{"compound": "Ga2S3", "space_group": "#44", "lab value": "Ga2S3 (γ, F-43m): static permittivity 7.5 (298 K, infrared reflectivity)", "method": "LDA", "ε(0)": 10.0}
{"compound": "LaLuO3", "space_group": "P3m1", "lab value": "LaLuO3 (perovskite, Pnma): static permittivity 22 (single crystal)", "method": "GGA-PBE", "ε(0)": 23.6}
{"compound": "sphalerite TeZn", "lab value": "static permittivity 9.7 (cubic, 298 K)", "method": "GGA-PBE", "remark": "doubtful", "ε(0)": 11.9}
{"compound": "TlCl", "space_group": "F-43m", "lab value": "TlCl (cubic, Pm-3m): static permittivity 32.7", "method": "GGA-PBE", "ε(0)": 6.8}
{"compound": "hexagonal La2O2S", "system": "+6.75% [11-20]/[1-100] shear strain", "method": "GGA-PBE", "ε(0)": 17.7}
{"compound": "HfZrTi2O8", "space_group": "Cm", "system": "-2% uniaxial strain along [010]", "method": "r²SCAN", "ε(0)": 18.2}
{"compound": "cubic AgBiCl6Cs2", "method": "GGA-PBE", "ε(0)": 15.2}
{"compound": "wurtzite AlSb", "lab value": "AlSb (F-43m): static permittivity 11.21 (300 K, from infrared measurement)", "method": "GGA-PBE", "remark": "doubtful", "ε(0)": 13.1}
{"compound": "vacancy-ordered double perovskite Cl6Cs2Te", "system": "-0.5% [110] uniaxial strain", "method": "GGA-PBEsol", "ε(0)": 7.5}
{"compound": "GeHfO4", "space_group": "#12", "system": "keeping the HfTiO4 lattice", "method": "r²SCAN", "ε(0)": 18.6}
{"compound": "ordered Na0.75Li0.25Br", "space_group": "#215", "method": "GGA-PBE", "ε(0)": 4.2}
{"compound": "AsCaIMg", "space_group": "#25", "system": "ε_biax = +1% in the (001) plane", "method": "GGA-PBEsol", "ε(0)": 9.5}